Crystal, Space group, System, Theory, Remark, Result
NCCHO(a) → HCO(a) + CN(a) on the copper (111) surface, -, -, RPBE//rev-vdW-DF2, not checked against measurements, reaction energy (each species adsorbed separately) -0.01 eV
O2 Zr1, "P42/nmc, no. 137", "substitutional Re impurity at the Zr site, each chemical potential set to the energy per atom of the pure element", HSE06, a hybrid suits this metal reservoir poorly; not checked against measurements, formation energy with Fermi level at valence band top (charge -1) 12.88 eV
amorphous In-Ga-Zn oxide (In:Ga:Zn = 1:3:6), -, "84 O atoms, defect-free, quenched sample 4", LAK on r²SCAN geometries, such values missed their lab check; a learned potential made the glass, mean size of the quadrupole coupling C_Q of ¹⁷O (over all) 3.28 MHz; mean size of the quadrupole coupling C_Q of ¹⁷O (over the 32 bonded to 3 metals) 4.54 MHz; mean size of the quadrupole coupling C_Q of ¹⁷O (over the 52 bonded to 4 metals) 2.51 MHz
the gas-phase ligand exchange CuCl + AlH(CH3)2 → CuH + Al(CH3)2Cl, -, -, r²SCAN-D4//ωB97X-D3(BJ), not checked against measurements, reaction enthalpy at 298 K -64.9 kJ/mol
additional H atom in a-Pd80Si20, -, "in one cell, at the most stable site, with nearby atoms Pd 1.75, Pd 1.90, Pd 2.04, Pd 2.19, Pd 2.23 Å away", r2SCAN, a learned potential made the glass, vibrational frequency of H in the fixed host (lowest of three modes) 337 cm⁻¹; vibrational frequency of H in the fixed host (middle of three modes) 600 cm⁻¹; vibrational frequency of H in the fixed host (highest of three modes) 936 cm⁻¹
an O vacancy near the interface of amorphous HfO2 on monolayer WSe2, -, "2.0 Å into the amorphous HfO2 from interface 1, total charge 0, reaction: the O vacancy + H2 → 2 H on its cations", HSE06+D3(BJ), one path at one site in one model; the H2 is bound to the site; a doubtful saddle; no saddle lies above both ends; not checked against measurements, reverse barrier 1.81 eV
"polar orthorhombic (Pca21) HfO2 with Y on 6.25% of the cation sites, Sc on 6.25% of the cation sites and compensating vacancies on 3.12% of the O sites", -, "stress-free, one quasi-random Hf28Y2Sc2O62 cell", LDA, not checked against measurements, lattice constant a 5.181 Å; lattice constant b 4.991 Å; lattice constant c 5.038 Å
ion-pair production in the gas phase (e + CH2BrI → CHBrI⁺ + H⁻ + e), -, -, B2GP-PLYP-D3(BJ)//ωB97X-D3(BJ), not checked against measurements, thermochemical threshold energy at 0 K 11.36 eV
"2-atom Ta cluster on hydroxylated α-Al2O3(0001), with 15.3 bridging OH per nm²", -, unreacted on the surface, r²SCAN+rVV10, this method missed its lab check; rests on an intact structure that is metastable against reacting with the surface, energy of the heaped or upright form less the flat-lying form 0.13 eV
the gas-phase abstraction Ta(CH3)3Cl2 + SiH3 → Ta(CH3)3Cl + SiH3Cl, -, -, r²SCAN-D4//ωB97X-D3(BJ), "the same calculation in ωB97M-V missed its lab check on activation energies; part of the path wasn't followed, so the barrier may be higher; strong spin-orbit coupling is left out", "transition-state enthalpy at 298 K (relative to the separated reactants, doublet path) 0.5 kJ/mol"
a-InGaZnO (In:Ga:Zn = 1:3:2), -, "In atom (bonded to 5 O; 3.45 Å from the defect) at an O vacancy (charge +2; the missing O was bonded to 1 In and 2 Ga; nearest metals Ga at 2.2 Å, In at 2.6 Å, Ga at 3.0 Å, Zn at 3.4 Å and In at 3.5 Å)", HSE06 on r²SCAN geometries, "such values missed their lab check, which had only other elements; a learned potential made the glass; includes a lasting rearrangement of the glass", quadrupole coupling C_Q of ¹¹⁵In 254 MHz
Rh interstitial in a-Ru70Ta30, -, "largest interstitial voids as initial sites, relaxed, arithmetic mean over sites", r2SCAN, not checked against measurements; a learned potential made the glass, solution energy (against bulk Rh) -0.24 eV